Calculated properties

formula, symmetry, case, theory, volume [Å3/atom]
Tl2Cu2SnTe4, Fmm2, -, r²SCAN+rVV10, 28.4
NiIr3O6, P2/m, -, DFT (r2SCAN), 11.0
Ti12Ni4CdAl8C4, F-43m, no spin, DFT (r2SCAN), 13.4
Y3Co2Al9, Immm, -, DFT (r2SCAN), 17.8